First-principles data

Calculations on an O atom (of a hydroxyl; neighbours In at 2.14 Å (which has 5 O), In at 2.20 Å (6 O); H at 1.001 Å; 1.0 Å from the defect) at interstitial H (charge -1; as a hydroxyl; nearest metals Ga at 2.3 Å, In at 2.3 Å, In at 2.6 Å, In at 2.9 Å and Ga at 2.9 Å) in amorphous In-Ga-Zn oxide (In:Ga:Zn = 3:2:1) with LAK on r²SCAN geometries (remark: such values missed their lab check; a learned potential made the glass; it may ionize in a larger cell; metals trap two of the electrons, and in HSE06 such forms are almost never as stable as charge +1) yield a ¹⁷O quadrupolar coupling constant C_Q of 5.06 MHz and an EFG asymmetry parameter η of 0.42.

Calculations on HfO₂ (polar orthorhombic, No. 29) doped with Ba and W on 3.12% and 3.12% of the cation sites respectively (no applied stress, random alloy modelled by one Hf₃₀BaWO₆₄ SQS, single-domain, axis convention: 1 the longest axis, 3 parallel to P on the fluorite-referenced branch) with r²SCAN+rVV10 (remark: not checked against measurements) yield an elastic modulus C11 of 342 GPa, an elastic modulus C22 of 389 GPa, an elastic modulus C33 of 365 GPa, an elastic modulus C23 of 132 GPa, an elastic modulus C13 of 98 GPa and an elastic modulus C12 of 138 GPa.

Calculations on one impact of a neutral 25 eV Ar atom on NH₂/NH₃ (3:1) on AlN(0001), one ligand per top Al atom (incident along the normal, on a line that passes 0.88 Å from H 0.5 Å above the top and 0.77 Å from H 0.3 Å above the top, slab at 0 K) with r²SCAN molecular dynamics (remark: the total energy wasn't well conserved; one trajectory, not a mean) yield an energy of the most energetic N recoil in the target of 4.22 eV, an energy of the most energetic Al recoil in the target of 11.03 eV and an energy of the most energetic H recoil in the target of 0.70 eV.

Calculations on missing O atom near the interface of amorphous La₂O₃ with amorphous HfO₂ (4-coordinated site (all La) in amorphous La₂O₃, 4.5 Å away from interface 2) with HSE06 (remark: one site in one model; the glass itself may hold the carrier; this method missed its lab check) yield a +1/0 trap level above the valence band edge of amorphous La₂O₃ of 4.04 eV, a thermodynamic transition level (+1/0), energy below the conduction band minimum of amorphous La₂O₃ of 0.69 eV, a +1/0 trap level above the valence band edge of amorphous HfO₂ of 4.75 eV and a thermodynamic transition level (+1/0), energy below the conduction band minimum of amorphous HfO₂ of 0.80 eV.

Calculations on interstitial H near the interface of Si₃N₄ on the polar faces of GaN (4.9 Å from interface 2 toward the GaN bulk, N-polar GaN(000-1) in contact with Si₃N₄, +1 charge state bonded to 1 N, -1 charge state bonded to 3 Ga) with TASK (remark: one site in one model; the same calculation in HSE06 missed its lab check) yield a defect effective U parameter centered on charge state 0 of -2.58 eV.

With PBEsol, we obtain for randomly placed interstitial C atoms in Nb (Im-3m) (6.0 per 100 lattice sites) a ρ of 8.52 g/cc and a relative volume difference from the pristine crystal with the same number of sites (uncertain by 0.5 percentage points or more) of 3.0 %.

Calculations on Pb on Ga's site in wurtzite GaN (P63mc) (charge -1, no free-carrier scattering, 1e20 defects/cm³, averaged over directions) with PBEsol (partly with r²SCAN force constants) + T-matrix and Boltzmann transport (remark: the same calculation in r2SCAN missed its lab check on dopants that give free carriers; the defect's scattering is probably a little low) yield a κL at 200 K of 93.9 W/mK, a κL at 400 K of 60.2 W/mK and a κL at 600 K of 46.1 W/mK.

With LC-ωPBE-D3(BJ)/SMD//B3LYP-D4, we obtain for the aqueous cleavage of the Si-Si bond of SiH-Si at a corner of a ten-atom cage cut from silicon and capped with H, as on a (111) face (a cluster model of silicon) by acid hydrolysis with H3O⁺ (with 3 extra water molecules treated explicitly, 1 mol L⁻¹ etchant, direct pathway involving no adduct) (remark: this method missed its lab check; probably too high, as the hydronium must stay beside the bond) a relative Gibbs energy of the pre-reactive complex (25 °C, separated reactants as zero) of 30.6 kJ/mol, a Gibbs energy of the transition state relative to the separated reactants (Si-O forming, Si-Si breaking and H transfer, 25 °C) of 205.1 kJ/mol and a G(product complex) − G(separated reactants) at 25 °C of 15.5 kJ/mol.

Calculations on the reaction H₂O + SiH₂(OH)(GeH₃) → SiH(OH)₂(GeH₃) + H₂ in aqueous solution (un-ionized molecules at 1 M in pure water, without explicit solvation) with ωB97M-V/SMD//B3LYP-D4 (remark: checked against only a few measurements) yield a reaction free energy at 25 °C of -80.2 kJ/mol and a change in electronic energy on reaction of -68.7 kJ/mol.

With r²SCAN+rVV10, we obtain for the band of the symmetric N-C stretch of CH3 bonded to N (2 modes per cell) at the reacting site after the step O-Mo(NMe2)3* → O-MoH(NMe2)2* + MeN=CH2 (earlier: Mo(NMe2)4 binds at O-H and loses NMe2 as HNMe2) on α-cristobalite SiO2(101) with 4.9 single silanols per nm² (1.6 nm² cell) (remark: the product may have lower forms) a mean bond distance of the stretching bonds of 1.459 Å, an axial component of the bond's Cartesian interatomic force constant of 18.4 eV/Å² and a participation of the named motion in the band of 67 %.

Calculations on an O atom (neighbours Ga at 1.86 Å (which has 4 O), Ga at 1.94 Å (5 O), In at 2.23 Å (3 O); 2.61 Å from the defect) at an O vacancy with one H 2.6 Å away (charge -1; as H on metal; the missing O was bonded to 3 In; the metals nearest to the vacant site are In at 1.6 Å, In at 2.2 Å, In at 2.5 Å, In at 2.8 Å and Ga at 3.0 Å) in amorphous In-Ga oxide (In:Ga = 3:1) with r2SCAN (remark: such values missed their lab check; a learned potential made the glass; it may ionize in a larger cell; metals trap two of the electrons, and in HSE06 such forms are almost never as stable as charge +1) yield a ¹⁷O quadrupolar coupling constant C_Q of 4.92 MHz and an EFG asymmetry parameter η of 0.28.

With rev-vdW-DF2//r²SCAN+rVV10, we obtain for the ligand transfer F* + AlCl(CH3)2 → Cl* + AlF(CH3)2, which hands Cl to the added Zr atom (originally bonded to 6 F; already with 1 Cl in place of as many F) on β-ZrF₄(100) carrying one extra ZrF₄ formula unit (1.54 nm² surface cell) (remark: r2SCAN+rVV10 missed its lab check on barriers; a lower path may exist) a barrier height measured from the adsorbed state of 0.85 eV, a transition state energy with respect to the separated reactants of -0.52 eV and a reverse activation energy from the adsorbed products of 0.66 eV.

With PBE0-D3(BJ)/SMD//B3LYP-D4, we obtain for the aqueous cleavage of the Ga-O bond of Ga(OH)2(H2O)-OZn(OH)(H2O)2 (a cluster model of an oxide of In, Ga, Zn or Sn, such as IGZO or ITO) by oxalic acid (plus 3 explicit H2O, etchant conc. 1 M, route beginning with attachment of the incoming group to the metal) (remark: this method missed its lab check; the change with temperature is unreliable; the metal has fewer neighbors than in many solids, so may react far more easily than its film; the metal may hold too few waters; ωB97M-V's barriers on metals are below measured ones; forms with a further bridge, which can be much lower, were left out) a log10 of the per-bond transition state theory rate in s⁻¹ at 80 °C in 1 M etchant of 4.4.

With PBEsol ΔSCF on r²SCAN+rVV10 geometries, we obtain for a surface Cu atom (bonded to 8 Cu, and to Cl of the adsorbate; 0.1 Å above the adsorbate-free surface's top heavy atom; one of 6 alike) beside reacted Si2Cl6 (split into Cl5Si2 (on Cu) and Cl (on Cu)) on pristine copper (100) substrate (coverage 0.99 × 10¹⁴ cm⁻²) (remark: its lab check passed, but had no case like this; other products may be lower) a Cu 2p3/2 binding energy (referenced to the Fermi level, calibrated to one measured line) of 932.48 eV and a ΔEB(Cu 2p3/2) relative to the substrate line of -0.33 eV.

With r²SCAN+rVV10//rev-vdW-DF2, we obtain for the bond-breaking step Ti(CH₂)(CH₃)* → Ti(CH₃)* + CH₂* on C54-TiSi₂(131) (a < b < c) terminated in Si/Ti (remark: the same calculation in rev-vdW-DF2 missed its lab check; the saddle has no imaginary mode on a rigid slab) an activation barrier relative to the adsorbed reactant of 0.70 eV.

With ωB97M-V/C-PCM//B3LYP-D4, we obtain for the aqueous cleavage of the Si-Sb bond of Si(OH)3-SbH2 (a cluster model of antimony-doped silicon) by HF (3 added explicit waters, c(etchant) = 1 mol/L, along the associative path) (remark: this method missed its lab check) a relative Gibbs energy of the pre-reactive complex (25 °C, separated reactants as zero) of 21.4 kJ/mol, a first transition-state Gibbs energy referenced to infinitely separated reactants (silicon–fluorine bond formation and 2 hydrogen transfers, 25 °C) of 65.6 kJ/mol, a relative Gibbs energy of intermediate 1 (adduct, 25 °C, separated reactants = 0) of 38.8 kJ/mol, a G(TS2) − G(separated reactants) for the Si–Sb bond-breaking step at 25 °C of 50.8 kJ/mol, a relative free energy of the bond-cleaved second intermediate bearing a new group on its center (25 °C, sum of isolated reactants set to zero) of 13.4 kJ/mol and a free energy of the H-transfer transition state TS3 relative to the isolated reactants at 25 °C of 13.7 kJ/mol.

With HSE06, we obtain for a Pd(Ga) center in zinc-blende gallium phosphide (total magnetic moment 2 μB for q = -1 and 1 μB for q = -2) (remark: the spin is unsure; such energies were too low in their lab check) a photon energy of vertical emission on electron capture at charge -1, if radiative of 0.67 eV, an E_abs for electron photoemission to the conduction band from q = -2 (vertical) of 1.02 eV, a vertical photoluminescence energy for hole capture at charge -2 of 1.23 eV and a vertical photoionisation energy for hole release from charge state -1 of 1.59 eV.

Calculations on Pt on C's site in C (Fd-3m) (net spin 1 μB at charge +1 and 0 μB at charge 0) with HISS (remark: the spin is unsure; such values missed their lab check) yield a photon energy of vertical emission on electron capture at charge +1, if radiative of 2.94 eV, an E_abs for electron photoemission to the conduction band from q = 0 (vertical) of 3.67 eV, a vertical photoluminescence energy for hole capture at charge 0 of 2.35 eV and a vertical photoionisation energy for hole release from charge state +1 of 3.08 eV.

With harmonic transition-state theory on r²SCAN+rVV10//rev-vdW-DF2, we obtain for the reaction CC(O)O* → CO2* + C* on Pt(111) (remark: the same calculation in rev-vdW-DF2 missed its lab check on barriers) a log10 of the forward rate constant in s⁻¹ at 200 °C of 8.6, a log10 of the forward rate constant in s⁻¹ at 300 °C of 9.6, a log10 of the forward rate constant in s⁻¹ at 400 °C of 10.3 and a log10 kb (s⁻¹ per site, unit coverages) at 300 °C of 0.9.

With LAK on r²SCAN geometries, we obtain for the P-4m2 phase of InAlP₂ with cadmium substituted for 3.12% of its aluminum atoms (3.4×10²⁰ dopants per cm³) (ordered alloy, neutral dopants in a periodic supercell, undoped r2SCAN lattice parameters, without SOC) (remark: not checked against measurements) a penetration of the Fermi level into the valence band of 0.118 eV and an EC − EF of 2.404 eV.

Calculations on Cd diffusion by exchange with a vacancy in HfC (hafnium carbide) (Fm-3m, #225) (replacing hafnium, with a hafnium-site vacancy as its partner) with optB86b-vdW on r²SCAN geometries (remark: the same calculation in r2SCAN missed its lab check; a lower resting form isn't counted; a lower path may be missing) yield an extrinsic diffusion activation energy (fixed vacancy concentration) of 1.75 eV.

With r2SCAN, we obtain for a Ga atom (bonded to 4 O; 3.88 Å from the defect) at an O vacancy with one H 2.6 Å away (charge -1; as H on metal; the missing O was bonded to 3 In; the metals nearest to the vacant site are In at 1.5 Å, In at 2.0 Å, In at 2.3 Å, Ga at 3.1 Å and Zn at 3.2 Å) in amorphous In-Ga-Zn-O (In:Ga:Zn = 2:3:1) (remark: not checked against measurements; a learned potential made the glass; metals trap two of the electrons, and in HSE06 such forms are almost never as stable as charge +1; without the cell's charged background, about 0.2 eV higher per unit of positive charge; with the core hole its sign may differ) an initial-state Ga 1s core-level binding energy shift relative to the Ga average in the defect-free film of -0.14 eV and an initial-state chemical shift of the Ga 1s XPS binding energy from the same atom's defect-free value of 0.04 eV.

Calculations on polar orthorhombic (Pca21) HfO2 with Nd on 6.25% of the cation sites and compensating vacancies on 1.56% of the O sites ((111) film at +2% biaxial strain, one quasi-random Hf30Nd2O63 cell) with r²SCAN+rVV10 yield a mean bond distance of Nd to its bonded neighbours of 2.363 Å.

With r²SCAN+rVV10 with HSE06 band edges, we obtain for a vanadium-on-Sb substitution in orthorhombic antimony triselenide (Pnma, #62) (substitutional on Wyckoff letter c (multiplicity 4), selenium coordination number 5, mean neighbour distance 2.84 Å) (remark: a charge may not be stable; a further charge may be stable; this method missed its lab check) a maximum stable charge state of 2 e.